compound, case, functional, remark, shortest bond from adsorbate C to surface Pd [angstrom], "largest Co-C bond length change, adsorbed minus free molecule [angstrom]", largest change in Co-Co bond length on adsorption [angstrom], "largest C-H bond length change, adsorbed minus free molecule [angstrom]"
dicobalt hexacarbonyl tert-butylacetylene adsorbed on clean Pd(111), "molecular adsorption, coverage 0.61 nm⁻²", r2SCAN+rVV10, "partly dissociated, with a bond stretched by over 18%", 1.97, 1.465, 0.242, 0.106